Compound	System	Functional	Normal stress σn (ε = 0%) [GPa]	Normal stress σn (ε = 3%) [GPa]	Normal stress σn (ε = 6%) [GPa]	Normal stress σn (ε = 9%) [GPa]	Normal stress σn (ε = 9.75%) [GPa]	Normal stress σn (ε = 10.5%) [GPa]
P solute occupying a host-atom site in the Σ5 (310)/[001] symmetric tilt GB of fcc Cu	one P atom per 0.20 nm² of boundary, pulled along its normal at 0 K with the lateral lattice held, 40-site bicrystal 3.6 Å across at its narrowest with boundaries 12 Å apart, strain counted from the clean bicrystal's length, tension positive	r²SCAN	0.9	6.0	9.8	12.2	12.0	9.8